According to PET-OMat-S (machine-learned potential), the (110) surface of VNi2Ga (space group P4/mmm) (7.4 Å film) has an E_surf of 1.86 J/m².
At the DFT-r2SCAN level, the (100) facet of tetragonal FeAuZn (space group P4/nmm, tetragonal) (11.8 Å film) shows an E_surf of 1.44 J/m².
At the DFT-HSE06 level, the (101) surface of Ta4GeSi (space group P4/mcc) (5.9 Å film) (remark: doubtful: it includes the strain energy of another functional's geometry) shows an E_surf of 2.63 J/m².
According to DFT-HSE06, the (100) facet of tetragonal Zr6PtPd (space group I4/mmm, tetragonal) (4.7 Å film) (remark: doubtful: it includes the strain energy of another functional's geometry) has an E_surf of 1.55 J/m².